{"formula": "the gas-phase dissociative ionization e⁻ + InH2F → InHF⁺ + H + 2 e⁻", "xc": "ωB97M-V//ωB97X-D3(BJ)", "remark": "not checked against measurements", "0 K thermochemical limit for the reaction [eV]": 10.62}
{"formula": "cyclo[C(CH₂)CCHCHCH]* + O* → cyclo[C(CH)CCHCHCH]* + OH* on Pt(111)", "xc": "RPBE//rev-vdW-DF2", "remark": "not checked against measurements", "ΔE_rxn (species adsorbed separately) [eV]": 0.10}
{"formula": "amorphous InGaZnO₄ generated with a cooling rate of 3 K/ps", "case": "O atom (bonded to 2 Ga and 1 Zn at 1.85 to 2.07 Å), defect-free, quenched sample 8", "xc": "LAK on r2SCAN geometries", "remark": "such values missed their lab check; a learned potential made the glass; the sign means little, as η is near 1", "¹⁷O quadrupole coupling constant (C_Q) [MHz]": 2.34}
{"formula": "YNiGe3", "sg": "Cmmm", "case": "r2SCAN structure, axes a < c < b", "xc": "r2SCAN + Boltzmann transport with a constant mean free path", "remark": "this method missed its lab check; the bands' parts of the mean Hall coefficient nearly cancel, so unequal scattering could change even its sign; so anisotropic that a polycrystal's value can lie far from the mean", "n_H(295 K) from the magnitude of the mean Hall coefficient [×10²² cm⁻³]": 12.3, "Hall mobility per nanometre of carrier mean free path (T = 295 K) [cm² V⁻¹ s⁻¹]": 0.239}
{"formula": "amorphous In-Ga-Zn-O (In:Ga:Zn = 1:1:2)", "case": "O atom (neighbours Zn at 1.88 Å (which has 4 O), Zn at 1.94 Å (4 O), Zn at 2.00 Å (4 O); 1.52 Å from the defect) at an O vacancy holding one H (charge -1; as H on metal; the missing O was bonded to 1 Ga and 2 Zn; nearest metals Zn at 1.6 Å, Zn at 1.9 Å, Ga at 2.0 Å, Zn at 2.9 Å and Ga at 3.3 Å)", "xc": "HSE06 on r2SCAN geometries", "remark": "such values missed their lab check; a learned potential made the glass; it may ionize in a larger cell; metals trap two of the electrons, and in HSE06 such forms are almost never as stable as charge +1", "¹⁷O quadrupole coupling constant (C_Q) [MHz]": 5.37, "electric field gradient asymmetry parameter": 0.43}
{"formula": "model of the nitrided SiO₂–4H-SiC(112̄0) interface", "case": "N atom (bonded to 3 Si at 1.73 to 1.88 Å; 1.9 Å from the defect's centre; 0.9 Å into the 4H-SiC from the interface) at a Si dangling bond (backed by two C and one N) (charge -1; 0.4 Å into the 4H-SiC from the interface) in a stack", "xc": "HSE06", "remark": "one small model of the interface", "nitrogen partial atomic charge (IAO scheme, ground state) [e]": -1.05}
{"formula": "gas-phase dissociative electron attachment e⁻ + GaMe(OH) → Ga(OH) + CH3⁻", "xc": "CCSD(T)//ωB97X-D3(BJ)", "remark": "not checked against measurements", "0 K thermochemical limit for the reaction [eV]": 0.81}
{"formula": "surface reaction CH₃CH_ads → CH₃_ads + CH_ads over Mo(321)", "xc": "rev-vdW-DF2", "remark": "not checked against measurements", "ΔE_rxn (species adsorbed separately) [eV]": -0.85}
{"formula": "pristine (110) facet of W", "case": "ordered monolayer of the thiol C11H24S (R-SH → RS* + ½ H2, R = undecyl), 3.54 molecules per nm², 1 per cell", "xc": "r2SCAN+rVV10 on rev-vdW-DF2 geometries", "remark": "not checked against measurements", "SAM formation energy per molecule vs the unfunctionalized surface and gas-phase precursor (negative if exothermic) [eV]": -3.48, "surface work function prior to functionalisation [eV]": 5.01}
{"formula": "the gas-phase dissociation Co(CO)(NO)(NCMe) → Co(CO)(NO) + MeCN", "case": "NCMe: acetonitrile", "xc": "r2SCAN-D4//ωB97X-D3(BJ)", "remark": "not checked against measurements", "dissociation energy at 0 K [eV]": 1.39}
{"formula": "reaction Ru(EtCp)(dmpd)* → Ru(CH3C(CH)CHC(CH2)CH3)(EtCp)* + H* on Ru(0001) precovered with 0.6 dmpd per nm²", "case": "1.59 nm² cell, dmpd: 2,4-dimethylpentadienyl", "xc": "optB88-vdW//rev-vdW-DF2", "remark": "the same calculation in rev-vdW-DF2 missed its lab check on clean surfaces' barriers; it binds differently on the clean surface", "ΔΔE_TS (covered − clean, each vs. gas phase) [eV]": 0.29}
{"formula": "W(NtBu)2(NMe2)2 adsorbed on fluorinated monoclinic HfO2(-111), with 18.3 F per nm²", "case": "coverage 0.57 per nm², intact", "xc": "RPBE-D3//r2SCAN+rVV10", "remark": "not checked against measurements; the surface is metastable, as it has a lower form; a bond of the surface opens", "binding energy to the surface (negative if bound) [eV]": -1.80}
{"formula": "the reaction CHC* → C2* + H* on Si-terminated IrSi(011) (axes b < a < c)", "xc": "rev-vdW-DF2", "remark": "this method missed its lab check", "energy barrier for the surface reaction from the adsorbed initial state [eV]": 1.90}
{"formula": "amorphous SiO₂ surface with 4.1 OH groups per nm²", "case": "band of the bend of OH bonded to Si (mixed with the Si-O stretch of OH bonded to Si; motion of the slab's own bonds; the 2nd highest in wavenumber of 3 such; one mode per cell) at the reacting site before the step O-H* + SiMe3Cl → O-SiMe3* + HCl, 1.5 nm² cell", "xc": "r2SCAN+rVV10", "remark": "one small patch, and a learned potential made the glass", "relative weight of the specified vibration in the band [%]": 33}
{"formula": "4H-SiC", "sg": "#186", "case": "substitutional palladium on the silicon site (Pd(Si)), 4H polytype, hexagonal (h) Si site, charge -1, 3 unpaired electrons, no free-carrier scattering, 1e20 defects/cm³, averaged over directions", "xc": "PBEsol (partly with r2SCAN force constants) + T-matrix and Boltzmann transport", "remark": "the same calculation in r2SCAN missed its lab check on dopants that give free carriers; the defect's scattering is probably a little low; leaves out scattering by the defect's spin or reorientation; from a small supercell, whose images affect the defect strongly", "phonon thermal conductivity at room temperature with mean free paths limited to 20 nm by boundary scattering [W/m-K]": 24.4, "phonon thermal conductivity at room temperature with mean free paths limited to 100 nm by boundary scattering [W/m-K]": 50.9, "phonon thermal conductivity at room temperature with mean free paths limited to 1000 nm by boundary scattering [W/m-K]": 81.9}
{"formula": "the gas-phase dissociative electron attachment e⁻ + IrCp(C4H6) → IrCp⁻ + 1,3-C4H6", "case": "ligand: butadiene", "xc": "ωB97M-V//ωB97X-D3(BJ)", "remark": "not checked against measurements", "0 K thermochemical limit for the reaction [eV]": 3.56}